Calculated properties

- alpha-alumina, Cl_O–H_i center, minimum-energy configuration at every charge state: DFT-HSE06 (remark: not checked against measurements) thermodynamic transition level ε(+2/0) relative to the valence band maximum at a hydrostatic volumetric strain of -1.5% 5.210 eV, thermodynamic transition level ε(+2/0) relative to the valence band maximum at a hydrostatic volumetric strain of +1.5% 5.217 eV, CTL (+2/0) referenced to the valence band edge, -2% in-plane biaxial strain on (001) 5.338 eV, CTL (+2/0) referenced to the valence band edge, +2% in-plane biaxial strain on (001) 4.880 eV, (+2/0) charge transition level above the VBM at -1% strain under uniaxial stress along [100], most favorable defect orientation 5.235 eV, (+2/0) charge transition level above the VBM at +1% strain under uniaxial stress along [100], most favorable defect orientation 5.166 eV
- AlF3 (bulk) (R-3c), etch reaction AlF3(s) + HI(g) → AlF2I(g) + HF(g): HSE06-D3(BJ)//r2SCAN+rVV10 (remark: only r2SCAN+rVV10 has a lab check's verdict) overall reaction energy per atom removed 3.35 eV
- Be/Sn co-substituted wurtzite AlN with cation-site fractions of 8.33% Be and 8.33% Sn, unstressed, disorder represented by a single Al40Be4Sn4N48 quasirandom cell: DFT (LDA) (remark: the same calculation in r2SCAN+rVV10 missed its lab check) high-frequency relative permittivity ε∞ perpendicular to c 4.76, high-frequency dielectric constant parallel to the c axis 5.07
- SiClOCH(CH3)2(a) → CH3CH(CH3)O(a) + SiCl(a) on the Si-terminated (111) surface of TiSi2 with the C54 structure: harmonic transition-state theory on r2SCAN+rVV10//rev-vdW-DF2 (remark: the same calculation in rev-vdW-DF2 missed its lab check on barriers) log₁₀ of the forward rate constant kf (s⁻¹) at 200 °C 3.7, log₁₀ of the forward rate constant kf (s⁻¹) at 300 °C 5.1, log₁₀ of the forward rate constant kf (s⁻¹) at 400 °C 6.1, base-10 logarithm of the per-site reverse rate constant in s⁻¹ at 300 °C and unit coverages 7.8
- pyridine adsorbed on chlorinated monoclinic HfO2(-111), with 2.3 terminal Cl and 6.9 bridging Cl per nm², associative (non-dissociative) adsorption at 0.76 nm⁻²: r2SCAN+rVV10 net atoms-in-molecules (Bader) charge on the adsorbate 0.03 e, change in vacuum level on adsorption -0.71 eV
- amorphous oxide with a metal composition of In:Ga:Zn = 2:1:2, In atom (bonded to 6 O; 3.73 Å from the defect) at an O vacancy holding two H (charge 0; as two H on metals; the missing O was bonded to 2 In and 2 Zn; nearest metals In at 2.2 Å, In at 2.2 Å, Zn at 2.6 Å, Zn at 3.1 Å and In at 3.7 Å): LAK on r2SCAN geometries (remark: such values missed their lab check, which had only other elements; a learned potential made the glass) ¹¹⁵In quadrupole coupling C_Q (eQV_zz/h) -345 MHz
- InGaZnO4 with an amorphous structure, In atom (bonded to 4 O; to 5 O without the defect; 2.70 Å from the defect) at interstitial H (charge -1; as a hydroxyl; nearest metals Zn at 2.6 Å, Ga at 2.7 Å, In at 2.7 Å, Zn at 2.8 Å and Ga at 2.8 Å): LAK on r2SCAN geometries (remark: such values missed their lab check, which had only other elements; a learned potential made the glass; metals trap two of the electrons, and in HSE06 such forms are almost never as stable as charge +1) ¹¹⁵In quadrupole coupling C_Q (eQV_zz/h) -225 MHz
- interstitial O2 in a-InGaZnO with In:Ga:Zn = 3:2:1, site bordering a void, geometry at charge 0: spin-triplet O2, both O atoms without metal bonds: DFT-r2SCAN (remark: a learned potential made the glass; not checked against measurements, and a related check on crystals missed; one site in one model) (0/-1) defect level below the bottom of the conduction band -0.30 eV
- zinc-blende Si0.5Ge0.5, Ta_Si defect, chemically ordered alloy, total spin moment of 0 μ_B in the +1 charge state and 1 μ_B in the 0 charge state, with the +1 state in a metastable geometry: DFT-r2SCAN (remark: one charge would lose its carrier to a band; this method missed its lab check) (+1/0) defect level above the top of the valence band -0.02 eV, (+1/0) defect level below the bottom of the conduction band 0.80 eV
- one Ru atom on free-standing monolayer 1H-TaS2 with one S vacancy in the upper face: r2SCAN+rVV10 on rev-vdW-DF2 geometries (remark: this method missed its lab check; noisy, as this method makes the sheet falsely magnetic) E_bind at the most favourable binding site, free-atom reference, positive when bound 5.26 eV, transition-state energy for penetration relative to the free atom -3.06 eV, energy change from an adatom on the pristine sheet to the most stable site -0.83 eV, transition-state energy for passing through the sheet, relative to an adatom on the pristine sheet 1.37 eV
- gaseous MoCpMe2, name: (cyclopentadienyl)dimethylmolybdenum: ωB97M-V//ωB97X-D3(BJ) (remark: a ground state's spin is unsure) spin multiplicity of the ground state 4
- HfZrO4 (Pc), C on O's site next to Si on Hf's site, an ordered alloy, in its lowest form at each charge: DFT-HSE06 (remark: not checked against measurements) ΔEf (q = -2, EF = E_VBM) at a hydrostatic volume change ΔV/V0 = -1.5% 181 meV, ΔEf (q = -2, EF = E_VBM) at a hydrostatic volume change ΔV/V0 = +1.5% -178 meV, formation energy at -2% (001) biaxial strain relative to the unstrained crystal, charge state -2, Fermi level at the valence band maximum 320 meV, formation energy at +2% (001) biaxial strain relative to the unstrained crystal, charge state -2, Fermi level at the valence band maximum -404 meV, change in defect formation energy at -1% strain under uniaxial stress along [100], charge state -2, Fermi level at the VBM 18 meV, change in defect formation energy at +1% strain under uniaxial stress along [100], charge state -2, Fermi level at the VBM -32 meV
- the gas-phase reaction Hf(CH3O)3Cp + cyclo[OSiH2OSiH2] → Hf(OSiH2OSiH2OCH3)(CH3O)2Cp, second reactant: a molecular model of a siloxane ring of two Si; surface modeled: silica: ωB97X-D3(BJ) net atomic charge of Hf in the product from Hirshfeld population analysis 0.74 e, Si Hirshfeld charge (reaction site, product) 0.46 e
- elementary step Al(N(CH3)2)F2* ⟶ AlF2* + N(CH3)2* on Al/Rh-terminated RhAl(110): rev-vdW-DF2 (remark: this method puts whole depositions too far uphill) energy change of the surface reaction, each species adsorbed on its own 0.41 eV
- an adlayer of N(CH3)2 on Si-terminated Mo3Si(110), 1.35 nm² cell: rev-vdW-DF2 (remark: a forced packing, past saturation) Φ(θ = 6.7 nm⁻²) 3.12 eV, Bader net charge per adsorbed species (mean) at 6.7/nm² -0.73 e, Φ(θ = 7.4 nm⁻²) 3.27 eV, Bader net charge per adsorbed species (mean) at 7.4/nm² -0.76 e
- reaction MoHCp(CO)3(g) + 10 N2O(g) → Mo(s) + 5 CO2(g) + 3 CO(g) + 3 H2(g) + 10 N2(g): ωB97M(2) with measured sublimation enthalpies (remark: the same calculation in ωB97M-V missed its lab check) reaction enthalpy at 298 K -28.54 eV
- amorphous In-Ga-Zn oxide (In:Ga:Zn = 1:3:2), O atom (bonded to 3 Ga; 1.94 Å from the defect) at interstitial H (charge -1; as a hydroxyl; nearest metals Ga at 2.3 Å, Zn at 2.5 Å, Ga at 2.8 Å, Zn at 2.8 Å and Ga at 2.9 Å): HSE06 on r2SCAN geometries (remark: such values missed their lab check; a learned potential made the glass; metals trap two of the electrons, and in HSE06 such forms are almost never as stable as charge +1; the sign means little, as η is near 1) ¹⁷O quadrupolar coupling constant C_Q 4.27 MHz
- amorphous SiO2 slab terminated with OH at an areal density of 4.1 nm⁻², etch step (*O)Si(OH)3 + H2O(g) → *OH + Si(OH)4(g) (H2O breaking the last Si-O back bond, with a neighbouring group of the surface as the proton's relay; once the site has reacted with 2 H2O), Si site, reactant r(Si-O) = 1.61, 1.61, 1.63, 1.65 Å, rupture of the 1.63 Å bond, A_cell = 1.45 nm²: r2SCAN+rVV10 (remark: one patch of a glass that a learned potential made; one site of one small amorphous model; the surface is metastable, as it has a lower form) length of the new O-H bond in the product (shorter of two) 0.96 Å, length of the new O-H bond in the product (longer of two) 0.97 Å
- CaBe2Ge2-type YIr2Si2, relaxed using the r2SCAN functional: DFT-HSE06 G/A (ballistic) across (001) 0.217 ×10¹⁵ S/m², G/A (ballistic) across (100) 0.554 ×10¹⁵ S/m², G/A (ballistic) across (110) 0.548 ×10¹⁵ S/m², G/A (ballistic) across (101) 0.525 ×10¹⁵ S/m², G/A (ballistic) across (111) 0.530 ×10¹⁵ S/m²
- amorphous oxide with a metal composition of In:Ga:Zn = 1:2:1, O atom (bonded to 3 Ga; 3.45 Å from the defect) at an O vacancy (charge +2; the missing O was bonded to 2 Ga and 1 Zn; nearest metals Zn at 2.1 Å, Ga at 2.7 Å, Ga at 2.9 Å, Ga at 3.3 Å and Ga at 3.3 Å): DFT-r2SCAN (remark: such values missed their lab check; a learned potential made the glass; includes a lasting rearrangement of the glass) ¹⁷O quadrupolar coupling constant C_Q 5.60 MHz, asymmetry parameter η of the electric field gradient tensor 0.57
- gas-phase ion-pair formation e⁻ + Bi(OMe)3 → Bi(OMe)2⁻ + OCH3⁺ (rearranged) + e⁻: B2GP-PLYP-D3(BJ)//ωB97X-D3(BJ) (remark: not checked against measurements) Eth (thermochemical, 0 K) 8.52 eV
- HfO2 (polar orthorhombic, No. 29) doped with Al and Ta on 12.5% and 12.5% of the cation sites respectively, stress-free, one Hf24Al4Ta4O64 SQS, monodomain, 1 = long axis, 3 = polarization direction with fluorite as the nonpolar reference: r2SCAN+rVV10 piezoelectric tensor component e33 at fixed internal coordinates 0.52 C/m², piezoelectric tensor component e33, internal-displacement contribution -2.71 C/m², frozen-ion elastic constant C33 470 GPa
- protonolysis reaction InF3(g) + HCl(g) → InClF2(g) + HF(g): r2SCAN-D4//ωB97X-D3(BJ) enthalpy of reaction at 298 K -56.7 kJ/mol
- an adlayer of atomic P on Al-terminated θ-CuAl2(001), 1.46 nm² cell: r2SCAN+rVV10//rev-vdW-DF2 (remark: not checked against measurements; the surface itself rearranges; may be far too high, as forms that rebuild the surface were set aside) mean formation energy per adsorbate at 10.9 per nm², against PH3(g) and H2(g) -0.64 eV, mean formation energy per adsorbate at 13.7 per nm², against PH3(g) and H2(g) -0.38 eV
- gas-phase dissociation BMe2(StBu) → BMe(StBu) + CH3: PBE0-D3(BJ)//ωB97X-D3(BJ) (remark: not checked against measurements) dissociation energy at 0 K 4.04 eV
- porous carbon-doped oxide (SiCOH) with a methyl-to-silicon ratio of 2:3 (Si27C18O45H54 supercell), reaction Si-O + H2O → Si-OH + H-O of one molecule with one Si-O bond, breaking one 1.61 Å bond, chosen for its low saddle-point energy, between an attacked Si with 4 O ligands and a leaving O linking 2 Si at an angle of 133°: r2SCAN+rVV10 (remark: this method missed its lab check on reaction energies; the glass is a bond-switching model) reaction Gibbs energy at 25 °C and 1 bar partial pressure of each gas 0.32 eV, reaction Gibbs energy at 400 °C and 1 bar partial pressure of each gas 0.91 eV, reaction Gibbs energy at 900 °C and 1 bar partial pressure of each gas 1.66 eV
- amorphous indium-zinc oxide (2:1 In:Zn), O atom (bonded to 4 In; 3.07 Å from the defect) at an O vacancy holding two H (charge 0; as two H on metals; the missing O was bonded to 4 In; nearest metals In at 2.1 Å, In at 2.2 Å, In at 2.7 Å, In at 3.0 Å and In at 3.5 Å): DFT-r2SCAN (remark: not checked against measurements; a learned potential made the glass; the structure isn't a minimum in HSE06; with the core hole its sign may differ) O 1s binding energy shift without final-state effects, relative to the O average in the defect-free film 0.06 eV, initial-state ΔBE(O 1s) vs. the same atom without the defect -0.01 eV
- clean RuAl(110) slab, surface Ru atom (bonded to 6 Al and 4 Ru, and to Si of the adsorbate; 0.1 Å below the adsorbate-free surface's top heavy atom) beside intact adsorbed SiF4, surface concentration Γ = 1.00 nm⁻²: r2SCAN on r2SCAN+rVV10 geometries (remark: partly dissociated, with a bond stretched by over 18%; at best metastable, as a reacted form is lower) Bader charge on Ru in the ground state -1.77 e, Ru Bader charge (core-hole state, incl. hole charge) -1.71 e
- ordered Ge0.25Si0.75 (P-4m2), Sn_Si defect, ordered alloy, Wyckoff position 2g with 2 Si and 2 Ge neighbors at an average distance of 2.38 Å, chemical potentials of the pure elements: rev-vdW-DF2 with HSE06 band edges (remark: not checked against measurements) defect formation energy E^f for a mid-gap Fermi level 0.56 eV, energetically most favorable charge state, Fermi level halfway between VBM and CBM 0.00 e
- gas-phase dissociation Ni(CO)2(thf)⁺ → Ni(CO)(thf)⁺ + CO, thf: tetrahydrofuran: ωB97M-V//ωB97X-D3(BJ) (remark: not checked against measurements; far from the other functionals; the double hybrid and the other functionals disagree) E_diss at 0 K 0.87 eV
- Heusler MgNi2In, relaxed using the r2SCAN functional: PBEsol + Boltzmann transport with a constant relaxation time (remark: the same calculation in r2SCAN missed its lab check on Hall coefficients for a constant mean free path; the mean Hall coefficient's sign depends on the scattering that is assumed) low-field Hall coefficient R0 at T = 295 K -0.135 ×10⁻¹⁰ m³/C
- As dangling bond (backed by one Al, one Ga and one In) with O in place of the As near the interface of Al2O3 on As-terminated In0.5Ga0.5As(001), in In0.5Ga0.5As, 0.8 Å from the lower As-terminated In0.5Ga0.5As(001)/Al2O3 interface (no. 2): TASK (remark: one site in one model; the same calculation in HSE06 missed its lab check) ε(0/-2) − E_VBM, In0.5Ga0.5As 0.25 eV